{"formula": "wurtzite AlN co-doped with Ca (8.33% of cation sites) and Hf (8.33% of cation sites)", "case": "(0001) film, -1% biaxial strain, one Al40Ca4Hf4N48 SQS, lowest-barrier unconstrained switching path found, 48 f.u.", "xc": "DFT (r2SCAN)", "remark": "not checked against measurements", "ferroelectric switching barrier [meV per formula unit]": 72.4}
{"formula": "polar o-phase ZrO2 (Pca21, No. 29) with anion-site fractions of 1.56% N and 1.56% F", "case": "tetragonal-phase-mediated homogeneous ferroelectric switching, Zr32O62NF supercell, zero external stress", "xc": "DFT (PBEsol)", "remark": "not checked against measurements", "ferroelectric switching barrier [meV per formula unit]": 42.1, "end-point energy difference of the switching path (final minus initial) at fixed dopant arrangement [meV per formula unit]": 2.3, "spontaneous polarization Ps (half the switched charge along c) [μC/cm²]": 52.7}
{"formula": "scandium-doped wurtzite ZnO (8.33% of the cation sites) with 4.17% compensating cation vacancies", "case": "no applied stress, one quasirandom Zn42Sc4O48 supercell, single-domain homogeneous reversal by way of the h-BN-type structure", "xc": "DFT (PBEsol)", "remark": "not checked against measurements", "ferroelectric switching barrier [meV per formula unit]": 66.4, "end-point energy difference of the switching path (final minus initial) at fixed dopant arrangement [meV per formula unit]": -4.9}
{"formula": "wurtzite GaN co-doped with Mg (6.25% of cation sites) and W (2.08% of cation sites)", "case": "no applied stress, one quasirandom Ga44Mg3WN48 supercell, single-domain homogeneous reversal by way of the h-BN-type structure", "xc": "r2SCAN+rVV10", "remark": "not checked against measurements", "ferroelectric switching barrier [meV per formula unit]": 412.7, "end-point energy difference of the switching path (final minus initial) at fixed dopant arrangement [meV per formula unit]": -3.0, "spontaneous polarization Ps (half the switched charge along c) [μC/cm²]": 132.4}
{"formula": "polar orthorhombic (Pca21) Hf0.5Zr0.5O2 with Ca on 6.25% of the cation sites and compensating vacancies on 3.12% of the O sites", "case": "(001) film at 0% biaxial strain, one quasi-random Hf15Zr15Ca2O62 cell, uniform polarization reversal with the polar and spacer layers swapping roles", "xc": "HSE06 on r2SCAN+rVV10 geometries", "remark": "not checked against measurements", "ferroelectric switching barrier [meV per formula unit]": 55.1}
{"formula": "charge-compensated Y/Gd co-doped polar orthorhombic HfO2 (Pca2_1) with Y on 6.25% and Gd on 6.25% of cation sites and vacancies on 3.12% of O sites", "case": "stress-free, one SQS (Hf28Y2Gd2O62), homogeneous switching, polar layers become spacers and spacers become polar", "xc": "DFT (PBEsol)", "remark": "not checked against measurements", "ferroelectric switching barrier [meV per formula unit]": 44.8, "end-point energy difference of the switching path (final minus initial) at fixed dopant arrangement [meV per formula unit]": 39.2, "spontaneous polarization Ps (half the switched charge along c) [μC/cm²]": 42.6}
{"formula": "wurtzite GaN with Zn on 25% of the cation sites and Mo on 8.33% of the cation sites", "case": "stress-free, one quasi-random Ga32Zn12Mo4N48 cell, lowest unconstrained path found for polarization reversal in 48 formula units", "xc": "DFT (r2SCAN)", "remark": "not checked against measurements; an electronic state is unsure; a structure has almost no gap, so the k-mesh may be too coarse", "ferroelectric switching barrier [meV per formula unit]": 94.1}
{"formula": "wurtzite GaN containing 33.3 at.% lutetium relative to total cations", "case": "ε = +1% (biaxial), (0001) film, Ga32Lu16N48 SQS supercell, collective wurtzite-to-wurtzite inversion via the layered-hexagonal geometry", "xc": "DFT (r2SCAN)", "remark": "not checked against measurements", "ferroelectric switching barrier [meV per formula unit]": 296.8, "end-point energy difference of the switching path (final minus initial) at fixed dopant arrangement [meV per formula unit]": 1.4, "spontaneous polarization Ps (half the switched charge along c) [μC/cm²]": 106.2}